{"formula": "ZrSiC₂", "sg": "No. 186", "xc": "SevenNet-0 (machine-learned potential)", "lowest optical phonon frequency at Γ (imaginary shown as negative) [cm⁻¹]": 82.24}
{"formula": "ordered Na₀.₅Li₀.₅TaO₃", "sg": "No. 146", "xc": "MACE-MPA-0 (machine-learned potential)", "K0 [GPa]": 103}
{"formula": "Hf₂Ti₂NbN₅", "sg": "No. 44", "xc": "DFT-PBEsol", "mean atomic volume [A^3/atom]": 10.5}
{"formula": "ordered MoS₀.₅Se₁.₅", "sg": "No. 187", "case": "+0.75% biaxial strain in the (0001) plane", "xc": "PET-MAD-S 1.6+D3(BJ) (machine-learned potential)", "mean atomic volume [A^3/atom]": 20.2}
{"formula": "Li₆MgCl₈", "sg": "No. 225", "case": "-0.75% biaxial strain in the (110) plane", "xc": "DFT (LDA)", "density [g/cm³]": 2.354, "mean nearest-neighbour (NN) spacing [Å]": 2.464, "minimum first-shell coordination distance d_min of Mg [Å]": 2.445, "maximum first-shell bond length around magnesium [Å]": 2.449, "strain perpendicular to the (110) plane [%]": 0.465}
{"formula": "MnFePtNi", "sg": "No. 47", "case": "+1.5% biaxial strain in the (010) plane", "xc": "DFT-PBEsol", "remark": "not the ground state", "net magnetization [μB per atom]": 1.39}
{"formula": "ordered W₀.₅Mo₀.₅STe", "sg": "No. 187", "case": "-4.5% uniaxial strain along [1-100]", "xc": "rev-vdW-DF2", "lowest optical phonon frequency at Γ (imaginary shown as negative) [cm⁻¹]": 20.96}
{"formula": "GeSe (germanium(II) selenide)", "case": "isolated sheet, on the lattice of GeS", "xc": "DFT-PBEsol", "EA [eV]": 3.57}
{"formula": "CrCl₃ (chromic chloride)", "case": "isolated sheet, on the lattice of CrBr3", "xc": "HSEsol", "VBM depth below vacuum [eV]": 8.74}
{"formula": "HfMoN2", "sg": "P-3m1", "case": "+1.5% uniaxial strain along [1-100]", "xc": "PET-OMAD-S (machine-learned potential)", "ΔE vs. the undeformed cell [meV/atom]": 2.285, "axial stress under uniaxial loading (tensile positive) [GPa]": 4.563}
{"formula": "MoS₂ (moly disulfide)", "case": "isolated sheet, -1.5% uniaxial strain along a shortest lattice vector", "xc": "DFT (r2SCAN)", "EA [eV]": 4.29}
{"formula": "GeSi7C8", "sg": "P3m1", "case": "+2% uniaxial strain along [0001]", "xc": "DFT (r2SCAN)", "unit cell dimension a [Å]": 3.092, "unit-cell edge length c [Å]": 20.69, "density [g/cm³]": 3.542, "mean nearest-neighbour (NN) spacing [Å]": 1.899, "minimum first-shell coordination distance d_min of Ge [Å]": 1.929, "maximum first-shell bond length around germanium [Å]": 2.026}